Simulation summary

In3SeS3 in #217 by DFT (r2SCAN) → bulk elastic modulus 54 GPa
LaGaSe2 in #8 by r2SCAN+rVV10 → bulk elastic modulus 62 GPa
TiNbSi2As2 in #99 by DFT (r2SCAN) → bulk elastic modulus 148 GPa
ZnInAlSe4 in I-4 by r2SCAN+rVV10 → bulk elastic modulus 44 GPa
Au6Zn2Al in C2/m by DFT (r2SCAN) → bulk elastic modulus 128 GPa
PdAu6Al2 in #12 by DFT (r2SCAN) → bulk elastic modulus 132 GPa
Ba2Ca3Al3Ge4 in #189 by DFT (r2SCAN) → bulk elastic modulus 43 GPa
MgIn in P4/mmm by DFT (r2SCAN) → bulk elastic modulus 47 GPa
ordered Hg0.5Zn0.5Te in #26 by r2SCAN+rVV10 → bulk elastic modulus 47 GPa
Mg2ZnN2 in #139 by DFT (r2SCAN) → bulk elastic modulus 121 GPa
BaSi4O9 in #150 by DFT (r2SCAN) → bulk elastic modulus 121 GPa
W2Rh3Ir3 in P-6m2 by DFT (r2SCAN) → bulk elastic modulus 348 GPa